Simulation summary

## amorphous Nb71Bi29 oxide
r2SCAN+rVV10 results
remark: a learned potential made the glass
volumetric mass density: 5.541 g cm⁻³
E: 63.6 GPa
mean cation coordination number: 5.69
mean nearest-neighbour bond distance: 2.079 Å
formation energy per atom (E_form): -2.52 eV per atom

## amorphous Fe48B32Co14Mo6
r2SCAN meta-GGA results
remark: a learned potential made the glass
volumetric mass density: 7.484 g cm⁻³
average CN: 11.8
mean nearest-neighbour bond distance: 2.403 Å
formation energy per atom (E_form): -0.0236 eV per atom

## a-Ge15Sb19S66 (at.%)
a learned potential results
volumetric mass density: 3.225 g cm⁻³
atomic density: 35.19 atoms/nm³

## Fe56Co20B16P8 amorphous alloy (at.%)
r2SCAN meta-GGA results
remark: a learned potential made the glass
volumetric mass density: 7.397 g cm⁻³
average CN: 12.1
mean nearest-neighbour bond distance: 2.472 Å
formation energy per atom (E_form): -0.0475 eV per atom

## amorphous Si50K30P15Na5 oxide
r2SCAN+rVV10 results
remark: a learned potential made the glass
volumetric mass density: 2.294 g cm⁻³
E: 32.4 GPa
mean cation coordination number: 4.81
mean nearest-neighbour bond distance: 2.150 Å
formation energy per atom (E_form): -2.73 eV per atom

## amorphous Si56B38Ge6 oxide
r2SCAN+rVV10 results
remark: a learned potential made the glass
volumetric mass density: 2.160 g cm⁻³
E: 43.8 GPa
mean cation coordination number: 3.62
mean nearest-neighbour bond distance: 1.549 Å
formation energy per atom (E_form): -2.73 eV per atom

## a-(SiO2)0.555(B2O3)0.156(MgO)0.289
r2SCAN+rVV10 results
remark: a learned potential made the glass
volumetric mass density: 2.337 g cm⁻³
E: 58.3 GPa
mean cation coordination number: 3.93
mean nearest-neighbour bond distance: 1.692 Å
formation energy per atom (E_form): -2.85 eV per atom

## a-Sn15Ge40Sb15S30 (at.%)
r2SCAN+rVV10 results
remark: a learned potential made the glass
volumetric mass density: 4.888 g cm⁻³
E: 43.0 GPa
average CN: 3.27
mean nearest-neighbour bond distance: 2.564 Å
formation energy per atom (E_form): -0.0739 eV per atom

## a-Si0.6Al0.25Ca0.15O0.992N0.489
r2SCAN+rVV10 results
remark: a learned potential made the glass
volumetric mass density: 2.839 g cm⁻³
E: 124 GPa
mean cation coordination number: 4.43
mean nearest-neighbour bond distance: 1.878 Å
formation energy per atom (E_form): -2.42 eV per atom

## amorphous Al48Si27Y25 oxide
r2SCAN+rVV10 results
remark: a learned potential made the glass
volumetric mass density: 3.490 g cm⁻³
E: 102 GPa
mean cation coordination number: 4.77
mean nearest-neighbour bond distance: 1.936 Å
formation energy per atom (E_form): -3.31 eV per atom

## amorphous Ca66Ti20Mg8W6
r2SCAN meta-GGA results
remark: a learned potential made the glass
volumetric mass density: 2.342 g cm⁻³
average CN: 12.2
mean nearest-neighbour bond distance: 3.611 Å
formation energy per atom (E_form): 0.206 eV per atom

## a-Ge22Te28Se50 (at.%)
r2SCAN+rVV10 results
remark: a learned potential made the glass
volumetric mass density: 4.627 g cm⁻³
E: 14.6 GPa
average CN: 2.47
mean nearest-neighbour bond distance: 2.477 Å
formation energy per atom (E_form): -0.0936 eV per atom